Computed values

| Crystal | Symmetry | System | Functional | Seebeck coefficient at 900 K and a carrier concentration of 1e+18 cm⁻³ [uV/K] | Seebeck coefficient at 900 K and a carrier concentration of 1e+19 cm⁻³ [uV/K] | Seebeck coefficient at 900 K and a carrier concentration of 1e+20 cm⁻³ [uV/K] | Seebeck coefficient at 900 K and a carrier concentration of 1e+21 cm⁻³ [uV/K] |
|---|---|---|---|---|---|---|---|
| tribarium tungstate | C2/m | holes | HSE06 + spin-orbit coupling | 774 | 575 | 380 | 200 |